DFT results

## monoclinic Cd3Al3Sb2AsSe3 in Cm
HISS results
remark: doubtful: it includes the strain energy of another functional's geometry
alloy formation enthalpy from the R3m parent compounds CdAlAsSe and CdAlSbSe: -0.179 meV per atom